orthorhombic AgCuPO4(001) surface (Pbca, orthorhombic), top layer Ag, then O / r2SCAN / outer atoms move out from slab middle (Ag): -0.40 Å
CsPb(CO3)F (P-6m2), (10-11) surface, ending in F over Pb, from the bulk band edges / r2SCAN / ionization potential: 6.44 eV
c-In2O3, complex formed by a hydrogen interstitial defect and a molybdenum atom occupying an indium lattice site (H_{i}–Mo_{In}) / PBE0 / transition level above valence band (+4/+3): 1.72 eV / transition level above valence band (+3/+2): 2.37 eV
cubic Ca2NF (Fd-3m, cubic), calcium self-interstitial (Ca_{i}), in the growth limit that most favours this defect / r2SCAN with HSE06 band edges (remark: further charges may be stable) / formation energy with Fermi level in mid gap: 4.88 eV